First-principles data

At the rev-vdW-DF2 level, the band of the Si-O stretch of OH bonded to Si (mixed with the motion of the slab's own bonds; the higher in wavenumber of 2 such; 2 modes per cell) at the reacting site after the step O-H* + SiMe3(NMe2) → O-SiMe2(NMe2)* + CH4 on OH-terminated amorphous SiO$_{2}$ (4.1 OH nm⁻²) (slab model with a cell area of 1.5 nm²) (remark: not checked against measurements; one small patch, and a learned potential made the glass; the product may have lower forms) shows an infrared intensity (per cell, field normal to the surface) of 110 km/mol.

According to PBEsol on HSE06 geometries, the $\mathrm{H_{i}}$–$\mathrm{V_{C}}$ pair in zinc-blende silicon carbide (3C polytype, charge 0, spin 1/2, about C2v symmetry, nucleus: C with 4 Si at 1.87 to 1.89 Å, 1.87 Å from the atom with the most spin, mean of 4 alike) (remark: another electronic state than HSE06's) has an isotropic ¹³C hyperfine coupling a of 4.42 MHz, an axial ¹³C hyperfine coupling b (A∥ = a + 2b) of 0.09 MHz and a net spin on the atom (in its Voronoi cell) of 0.003 electrons.

At the HSE06 level, the $\mathrm{Si_{Hf}}$–$\mathrm{C_{O}}$ pair in monoclinic hafnium dioxide (No. 14) (charge +1, spin 1/2, on the O site with 4 Hf at a mean 2.20 Å, about C1 symmetry, nucleus: O with 3 Hf at 2.06 to 2.16 Å, 2.85 Å from the atom with the most spin) (remark: this charge is never the stable one) shows an isotropic ¹⁷O hyperfine coupling a of -5.59 MHz, an axial ¹⁷O hyperfine coupling b (A∥ = a + 2b) of -1.57 MHz, a quadrupole coupling eQVzz/h of ¹⁷O of 1.07 MHz, a field-gradient asymmetry η of 0.10, a net spin on the atom (in its Voronoi cell) of 0.011 electrons and a net s spin on the atom (in its PAW sphere) of 0.001 electrons.

According to RPBE on r2SCAN geometries, dissolved Si in zirconium (No. 194) (remark: the same calculation in r2SCAN missed its lab check) has an equilibrium activation energy of diffusion as an interstitial, from its most stable site of 1.74 eV.

At the HSE06 level, a $\mathrm{Sn_{As}}$ center in indium(III) arsenide (remark: a charge may not be stable; this method missed its lab check) shows a highest stable charge of 1 e and a lowest stable charge of -1 e.

According to HSE06 ΔSCF on r2SCAN geometries, an O atom (neighbours Ga at 2.04 Å (which has 5 O), Zn at 2.10 Å (5 O), In at 2.25 Å (5 O), In at 2.29 Å (5 O); 3.76 Å from the defect) at an O vacancy holding one H (charge -1; as H on metal; the missing O was bonded to 2 In and 2 Zn; nearest metals Zn at 1.9 Å, In at 2.0 Å, In at 2.5 Å, Zn at 2.8 Å and In at 3.5 Å) in amorphous InGaZnO4 (cooled at 270 K/ps) (remark: not checked against measurements; a learned potential made the glass; metals trap two of the electrons, and in HSE06 such forms are almost never as stable as charge +1; includes a lasting rearrangement of the glass; without the cell's charged background, about 0.2 eV higher per unit of positive charge) has a core-level O 1s binding-energy shift (relative to its element's mean in the defect-free film) of -0.68 eV.

At the r2SCAN + Landauer transport level, interstitial C at the asymmetric 40.5° grain boundary (5 -14 3)/(-5 -13 6) (Σ23) in bcc Mo (site ranked 61 of 82 from the most stable by a learned potential, 0.66 solute atoms per nm²) (remark: this method missed its lab check on pure metals' clean boundaries) shows a specific resistance added to the clean boundary's of 0.046 fΩ m², a specific resistance of 0.974 fΩ m², a mean electron reflection probability (incident from the (5 -14 3) grain) of 54.6 %, a mean electron reflection probability (incident from the (-5 -13 6) grain) of 53.9 % and a Landauer conductance per area of 0.5571 ×10¹⁵ S/m².

At the r2SCAN-D4//ωB97X-D3(BJ) level, gaseous Ir(C4H6)⁻ (singlet, anion of: (butadiene)iridium) shows an electronic energy of the triplet relative to the singlet of 0.24 eV.

At the ωB97M(2)//PBE0-D3(BJ) level, the gas-phase reaction Ti(NCO)(OMe)3 → Ti(OMe)3 + NCO (remark: not checked against measurements) shows a bond dissociation enthalpy at 298 K of 431.0 kJ/mol.

At the ωB97M-V//ωB97X-D3(BJ) level, the gas-phase dissociative electron attachment e⁻ + n-C4H10 → nBu + H⁻ (parent molecule: butane) (remark: not checked against measurements) shows a thermochemical threshold energy at 0 K of 3.52 eV.

At the RPBE//rev-vdW-DF2 level, the reaction Ru(C2H5)Cp(CO)2(g) + 8 O2(g) → Ru(s) + 9 CO2(g) + 5 H2(g) (remark: this method missed its lab check, putting depositions too far uphill) shows an electronic reaction energy of -31.71 eV, a reaction free energy with each gas at 1 bar (200 °C) of -34.88 eV, a reaction free energy with each gas at 1 bar (300 °C) of -35.41 eV and a reaction free energy with each gas at 1 bar (400 °C) of -35.95 eV.

According to r2SCAN+rVV10, the removal of one surface atom as SiBr(g) on Si$_{0.5}$Ge$_{0.5}$(100)-(2×1) with one H per dimer atom, after substituting Br for 1.6 H per nm² (in-plane supercell area: 1.23 nm2) (remark: not checked against measurements; an upper bound; one random arrangement of the alloy) has a removal energy (at the easiest site found, with any ligands taken from the surface) of 6.12 eV.

According to RPBE on rescaled rev-vdW-DF2 geometries, Si in place of one N atom 4.8 Å below the N-terminated ε-TaN(10-11) surface (remark: the same calculation in rev-vdW-DF2 missed its lab check on pure metals) has a substitution energy (Si taken from solid Si, N returned to gaseous NH3 minus 3/2 H2) of 4.93 eV.

At the DD-PBE0 level, vacant O site in amorphous In–Ga–Zn oxide (In:Ga:Zn = 2:1:2) (average over samples, Fermi energy at the conduction band bottom, with respect to ½O$_{2}$) (remark: a learned potential made the glass; not checked against measurements) shows a lowest formation energy plus long-range migration barrier (charge +2) of 3.90 eV.

At the transition-state theory on PBE0-D3(BJ) level, the gas-phase reaction GaCl2(OiPr) → GaCl2(OH) + propene (remark: not checked against measurements) shows a log10 of the high-pressure rate constant in s⁻¹ (200 °C) of -12.4, a log10 of the high-pressure rate constant in s⁻¹ (300 °C) of -7.8 and a log10 of the high-pressure rate constant in s⁻¹ (400 °C) of -4.6.

According to r²SCAN, an In atom (bonded to 6 O; to 5 O without the defect; 3.93 Å from the defect) at an O vacancy holding one H (charge -1; as H on metal; the missing O was bonded to 1 In, 1 Ga and 1 Zn; nearest metals Zn at 1.8 Å, In at 1.8 Å, In at 2.8 Å, In at 2.9 Å and Ga at 3.1 Å) in amorphous phase of In-Ga-Zn-O with 4:2:3 cation stoichiometry (remark: such values missed their lab check, which had only other elements; a learned potential made the glass; metals trap two of the electrons, and in HSE06 such forms are almost never as stable as charge +1) has a quadrupole coupling C_Q of ¹¹⁵In of -133 MHz and a field-gradient asymmetry η of 0.45.

According to HISS, defect complex of an oxygen vacancy and an added nitrogen atom near the a-Al$_{2}$O$_{3}$/a-InGaZn$_{4}$O$_{7}$ heterointerface (distance from interface 1 into the amorphous InGaZn$_{4}$O$_{7}$: 2.2 Å) (remark: one site in one model; a metastable level in HSE06; the same calculation in HSE06 missed its lab check) has a transition level above valence band of amorphous InGaZn4O7 (+1/0) of 1.13 eV.

At the rev-vdW-DF2 level, F at a subsurface interstitial site of Si-terminated C54-TiSi$_{2}$(111) (axes a < b < c, the most weakly bound atom of an adsorbed layer of 4.4 F atoms/nm² (3 per cell), with the others left on the surface, most stable site 2.15 to 4.3 Å deep) (remark: the clean surface is partly reconstructed) shows a largest displacement of a host atom (in the cell, from all its F atoms together) of 0.54 Å and a strain energy of the host lattice (in the cell, from all its F atoms together) of 1.98 eV.

At the a collision-limit estimate on ωB97M(2)//PBE0-D3(BJ) with Lindemann falloff level, the gas-phase reaction SiCl3F → SiCl2F + Cl (remark: not checked against measurements) shows a log10 of an upper bound on the rate constant in s⁻¹ (300 °C, in 100 Pa of N2) of -26.1.

According to r2SCAN+rVV10//rev-vdW-DF2, the reaction BH2OH* → BH2* + OH* on W(110) (remark: the same calculation in rev-vdW-DF2 missed its lab check) has an activation barrier from the adsorbed reactant of 0.70 eV and an energy of the transition state relative to the gas-phase reactant of -2.01 eV.

At the r²SCAN level, the Ru-S pair (Ru on Cu's site and S on Cu's site) in copper (No. 225) (supercell of 108 sites, pair distance 4.48 Å, ideal sites 4.37 Å apart, 2 shared host neighbours) shows a shortest S-Cu distance of 2.49 Å and a displacement of S off the lattice site of 0.10 Å.

At the RPBE//r2SCAN+rVV10 level, the reaction H2 → H* + H* (on the surface's metal atoms) on clean TiN(100) surface (1.16 nm² periodic slab model) (remark: r2SCAN+rVV10 missed its lab check on barriers; its electronic state is in doubt) shows an activation barrier (from the adsorbed state) of 1.30 eV.

According to rev-vdW-DF2, Mg-for-Sn substitution in a freestanding 1T-phase SnSe$_{2}$ monolayer (remark: such values missed their lab check) has a transition level above valence band (+2/0) of -0.19 eV, a transition level below conduction band (+2/0) of 0.91 eV, a transition level relative to the vacuum level (+2/0) of -6.37 eV, a transition level above valence band (0/-2) of 0.98 eV, a transition level below conduction band (0/-2) of -0.27 eV and a transition level relative to the vacuum level (0/-2) of -5.19 eV.

At the HISS level, the F-for-O substitution in amorphous In-Ga oxide with 2 In to every 1 Ga (mean across sites, E$_{F}$ at CBM, reservoirs ½F$_{2}$ and ½O$_{2}$) (remark: a learned potential made the glass; not checked against measurements) shows a formation energy (charge +1) of -0.76 eV.